Simulation summary

| crystal | symmetry | functional | largest longitudinal e [C/m²] | largest longitudinal d [pC/N] | largest shear d [pC/N] | size of hydrostatic d [pC/N] | largest longitudinal g [mV m/N] | largest thickness coupling k2 [%] |
|---|---|---|---|---|---|---|---|---|
| rhombohedral CdAlSbS | R3m | r2SCAN+rVV10 and r2SCAN | 0.39 | 3.6 | 3.5 | 3.9 | 38.3 | 1.5 |